Computed values

Task: estimate the DFT (PBEsol) result for the band of the symmetric Ru-C stretch of CH bonded to two C and Ru (mixed with the Ru-O stretch of OH bonded to Ru and Si; one mode per cell) at the reacting site before the step O-H* + O-Ru(C5H5)* → (O)2Ru* + CpH (earlier: RuCp2 binds at O-H and loses Cp as CpH) on amorphous SiO2 with 4.1 OH/nm² (1.5 nm² per periodic cell) (remark: such values missed their lab check in r2SCAN+rVV10; one small patch, and a learned potential made the glass; less sure, as it couples to atoms that were held).
Answer: harmonic vibrational wavenumber ν̃ 413 cm-1